compound; symmetry; system; theory; remark; result
ordered GaP0.2As0.6Sb0.2; R3m; Si_As (site 1 of 3), 1 in 12; HSE; doubtful; "total magnetic moment per cell 0.000 μ_B; maximum local spin moment 0.000 μ_B"
Hf2Au2In; P42/mnm; -; r²SCAN+rVV10; -; average volume per atom 19.6 A^3/atom
Co3Se4O10Cl2; C2/m; Cu_Co (site 2 of 2), 1 in 6; r²SCAN; -; "length of lattice vector a 7.220 Å; lattice parameter b 13.93 Å; lattice constant c 5.842 Å; average distance from the dopant site to its 4 nearest neighbors 2.073 Å; lattice volume change on a per-atom basis -0.622 %"
SrCaAg4Ge2S8; P222; -; HSE; -; "density 4.448 g/cm³; average nearest-neighbor distance 2.389 Å; length of lattice vector a 6.820 Å; lattice parameter b 7.068 Å; lattice constant c 7.441 Å; average nearest-neighbor distance around Sr (CN = 8) 3.238 Å"
Ni2Ga2Al (11-20); P-3m1; 8.0 Å film; r²SCAN; -; density of states N(E) averaged over approximately E_F ± 0.2 eV 0.397 states/eV per atom
alpha-PbCl2-type MnF2 (001); -; 3.4 Å film; GGA-PBEsol; not the ground state; maximum local spin moment 4.308 μ_B
CsAgBr2Cl; I4/mmm; I_Cl, 1 in 6; r²SCAN; -; "length of lattice vector a 7.654 Å; lattice constant c 10.83 Å; mean distance between the dopant and the closest atom 2.708 Å; lattice volume change on a per-atom basis 0.261 %"
La4SbP2Se; P2/m; As substituting for P (site 1 of 2), 1 in 8; LDA; doubtful: it includes the strain energy of another functional's geometry; substitution energy 0.00 eV
hexagonal Ni3In; -; Sb_In, 1 in 6; OFR2; doubtful; total magnetic moment per cell 1.667 μ_B
Co2GaGe (110); Fm-3m; 4.0 Å film; r²SCAN; doubtful; work function 4.52 eV
In3BiTe4; I4/mmm; (100) surface, 9.4 Å film; LDA; doubtful: it includes the strain energy of another functional's geometry; specific surface energy 0.35 J/m²
NiAsO4 (110); I4_1md; 13.2 Å film; GGA-PBEsol; -; net magnetic moment μ 0.16 μ_B/atom